MgAgCu2 (P4/mmm), at the lattice parameters of MgRhCu2 by HISS -> computed band gap 0.00 eV